ordered In₀.₅Ga₀.₅S [No. 164], two-dimensional (2D) nanosheet, 1L nanosheet | PET-OMAD-S+D3(BJ) (machine-learned potential) | cleavage energy Ecl 0.45 J/m^2
Sb2Te3 [R-3m], sheet, 3 layers | PBE+D3(BJ) | cleavage energy Ecl 0.48 J/m^2
HfSnS₃Se [No. 8], two-dimensional (2D) nanosheet, 2-layer | LDA | cleavage energy Ecl 0.19 J/m^2
Mo2SSe3 [P2/m], sheet, 3 layers | PET-MAD-S 1.6+D3(BJ) (machine-learned potential) | cleavage energy Ecl 0.45 J/m^2
zirconium pentatelluride [No. 63], two-dimensional (2D) nanosheet, 2-layer | PET-OMat-S+D3(BJ) (machine-learned potential) | cleavage energy Ecl 0.35 J/m^2
beta-indium(II) selenide [No. 194], two-dimensional (2D) nanosheet, 1L nanosheet | LDA | cleavage energy Ecl 0.16 J/m^2
FeOCl-type titanium nitride bromide, two-dimensional (2D) nanosheet, 1L nanosheet | LDA | cleavage energy Ecl 0.15 J/m^2
antimony(III) sulfide [No. 62], two-dimensional (2D) nanosheet, 2-layer | PBE+D3(BJ) | cleavage energy Ecl 0.58 J/m^2
boron nitride [No. 187], two-dimensional (2D) nanosheet, 2-layer | rev-vdW-DF2 | cleavage energy Ecl 0.40 J/m^2
Si₂CO₂ [No. 119], two-dimensional (2D) nanosheet, 2-layer | revPBE+D3(BJ) | cleavage energy Ecl 0.53 J/m^2
ordered InSe₀.₅S₀.₅ [No. 8], two-dimensional (2D) nanosheet, 2-layer | PET-OMAD-S+D3(BJ) (machine-learned potential) | cleavage energy Ecl 0.50 J/m^2
ordered MoS₁.₅Se₀.₅ [No. 11], two-dimensional (2D) nanosheet, 2-layer | rev-vdW-DF2 | cleavage energy Ecl 0.38 J/m^2
IrBr3 [C2/m], sheet, 2 layers | r2SCAN+D3(BJ) | cleavage energy Ecl 0.25 J/m^2
SnGeS₂Se₂ [No. 12], two-dimensional (2D) nanosheet, 2-layer | PBEsol+D3(BJ) | cleavage energy Ecl 0.55 J/m^2
Ga4SeS3 [Cm], sheet, 1 layer | PBE+D3(BJ) | cleavage energy Ecl 0.29 J/m^2
TiSn₃S₇Se [No. 8], two-dimensional (2D) nanosheet, 1L nanosheet | PET-OMat-S+D3(BJ) (machine-learned potential) | cleavage energy Ecl 0.35 J/m^2
ZrTiSe₃Te [No. 6], two-dimensional (2D) nanosheet, 2-layer | PBE+D3(BJ) | cleavage energy Ecl 0.53 J/m^2
HgPSe3 [C2/c], sheet, 1 layer | PBE+D3(BJ) | cleavage energy Ecl 0.34 J/m^2
Sb₂SSeTe [No. 160], two-dimensional (2D) nanosheet, 3-layer | PBE+D3(BJ) | cleavage energy Ecl 0.43 J/m^2
WMoS₃Se [No. 6], two-dimensional (2D) nanosheet, 2-layer | PBE+D3(BJ) | cleavage energy Ecl 0.58 J/m^2
molybdic oxide-II [No. 11], two-dimensional (2D) nanosheet, 1L nanosheet | LDA | cleavage energy Ecl 0.48 J/m^2
gray arsenic, two-dimensional (2D) nanosheet, 3-layer | PBE+D3(BJ) | cleavage energy Ecl 0.83 J/m^2
ordered GaTe₀.₅Se₀.₅ [No. 160], two-dimensional (2D) nanosheet, 3-layer | PET-MAD-S 1.6+D3(BJ) (machine-learned potential) | cleavage energy Ecl 0.31 J/m^2
Bi₂Sb₄Te₉ [No. 8], two-dimensional (2D) nanosheet, 1L nanosheet | r2SCAN+D3(BJ) | cleavage energy Ecl 0.31 J/m^2